Calculated properties

* monoclinic hafnia, Zr on the Hf site next to C on the O site, charge -1, spin 1/2, on the O site with 4 Hf at a mean 2.20 Å, about C1 symmetry, nucleus: Hf with 6 O at 2.04 to 2.27 Å and 1 C at 2.27 Å, 2.27 Å from the atom with the most spin: r2SCAN on HSE06 geometries (remark: this charge is never the stable one) site spin magnetisation (Voronoi-cell integration) 0.082 electrons
* diamond cubic Si [Fd-3m], Sn on Si's site next to interstitial Ni, charge +1, spin 1/2, about Cs symmetry, nucleus: Sn with 4 Si at 2.51 to 2.66 Å and 1 Ni at 2.52 Å, part of the defect, 2.52 Å from the atom with the most spin: DFT-HSE06 (remark: sensitive to the k-mesh) site spin magnetisation (Voronoi-cell integration) 0.106 electrons, local s-channel spin population (PAW-sphere projection) 0.003 electrons, integrated p spin density inside the atomic PAW sphere 0.071 electrons, d-orbital spin population in the atom's PAW sphere -0.002 electrons, f-projected spin magnetization within the atom's PAW sphere -0.001 electrons